Simulation summary

When the protolytic ligand substitution of TaCl₅(g) with CH₃C(O)OH(g) that produces Ta(CH₃C(O)O)Cl₄(g) and releases HCl(g) is calculated with ωB97X-D3(BJ), the R_Ta–Cl (reacting bond in reactant 1) is 2.27 Å, the Ta-Cl Mayer BO (reacting bond, reactant 1) is 1.22, the Hirshfeld stockholder charge of the first reactant's tantalum atom is 0.61 e, the H–O interatomic distance for the bond undergoing reaction in the second reactant is 0.97 Å and the Mayer bond order in reactant 2 of the H–O bond involved in the reaction is 0.95.
When the gas-phase protolysis TaBr4Cl + HCl → TaBr3Cl2 + HBr is calculated with ωB97X-D3(BJ), the r_Ta–Cl (new bond in product 1) is 2.31 Å, the Mayer bond order (MBO) of the newly formed Ta–Cl bond in the first product is 1.17, the q_Hirshfeld(Ta) in product 1 is 0.52 e, the new H–Br bond length in the second product is 1.42 Å and the H–Br Mayer bond order in the second product (new bond) is 0.99.